Calculated properties

Formula, Case, Functional, Remark, Result
amorphous SiO2 with 4.1 OH per nm², "reaction O-[C3H9Si]* + Si(OH)(OtBu)3 → O-Si(OtBu)3* + [C3H9Si]OH (Si(OH)(OtBu)3 = tris(tert-butoxy)(hydroxy)silane) at a full inhibitor layer of (dimethylamino)trimethylsilane (bound by SiMe3(NMe2) + H* → SiC3H9* + C2H7N; 2.8 per nm²), less one molecule per cell,, 1.45 nm² cell", r2SCAN+rVV10, one patch of a glass that a learned potential made; the slab has a lower form, "transition-state Si···O separation, minimum of 4 reacting pairs 1.76 Å; longest of the 4 reacting Si–O distances at the transition state 2.54 Å"
amorphous HfO2 surface bearing 6.7 OH groups per nm², "reaction Hf(NO3)4 → Hf(NO3)3* + NO3* at a full inhibitor layer of aniline (bound by aniline + OH* → C6H6N* + H2O; 4.2 per nm²), less one molecule per cell,, in-plane cell area 1.19 nm²", HSE06-D3(BJ)//r2SCAN+rVV10, not checked against measurements; one patch of a glass that a learned potential made, energy of the adsorbed products relative to the separated reactants -0.38 eV
"TiN (100), bare", "reaction Mo(cht)(CO)3 → C10H7MoO3* + H* (by C-H scission, on the surface's metal atoms; Mo(cht)(CO)3 = tricarbonyl(cycloheptatriene)molybdenum) at a full inhibitor layer of acetylacetone (enol) (bound by Hacac → C5H7O2* + ½ H2; 3.4 per nm²), less one molecule per cell,, in-plane cell area 1.78 nm²", r2SCAN+rVV10, an unconfirmed saddle, TS bond length of the reacting C–H pair 1.77 Å; TS bond length of the reacting H–Ti pair 1.99 Å; TS bond length of the reacting C–Ti pair 3.54 Å
W(110) with a (2×1) array of threefold-coordinated O adatoms at a coverage of 0.5 ML, "MoCl5 adsorbed, in-plane cell area 1.13 nm²", rev-vdW-DF2//r2SCAN+rVV10, not checked against measurements, molecular adsorption energy (negative if bound) -1.87 eV
bare Ru(0001), "reaction C8H18O3P* + H2O → OctPO3H2 + OH* at a full inhibitor layer of octylphosphonic acid (bound by OctPO3H2 → PC8H18O3* + ½ H2; 5.7 per nm²), 1.57 nm² cell", RPBE//r2SCAN+rVV10, r2SCAN+rVV10 missed its lab check on layers' densities and losses; a higher saddle may lie on the way; other bonds change too, E_TS − E(separated reactants) 2.17 eV
bare (110) face of copper, "reaction MoO2Cl2 → MoO2Cl* + Cl* at a full inhibitor layer of butanethiol (bound by BuSH → C4H9S* + ½ H2; 5.6 per nm²), in-plane cell area 1.08 nm²", optB88-vdW//r2SCAN+rVV10, "not checked against measurements; the inhibitors move aside, over an unknown barrier; the top may be a constrained point on the way into the layer", E_TS − E(separated reactants) 1.67 eV
"amorphous MoO3 slab with a surface OH density of 4.1 per nm², modeling the native oxide on molybdenum", "reaction Ru(tmm)(CO)3 → Ru(tmm)(CO)2* + CO (Ru(tmm)(CO)3 = tricarbonyl(trimethylenemethane)ruthenium) at a full inhibitor layer of bis(dimethylamino)dimethylsilane (bound by SiMe2(NMe2)2 + H* → SiC4H12N* + C2H7N; 2.0 per nm²), less one molecule per cell,, 1.46 nm² supercell, gas pressure 10 Pa", transition-state theory on optB88-vdW//r2SCAN+rVV10, not checked against measurements; an unconfirmed saddle; one patch of a glass that a learned potential made; with estimated vibrations, "log10(net TOF / s⁻¹) at 150 °C, without competing reactions -8.8; log10(net TOF / s⁻¹) at 250 °C, without competing reactions -7.0; log10(net TOF / s⁻¹) at 350 °C, without competing reactions -5.8"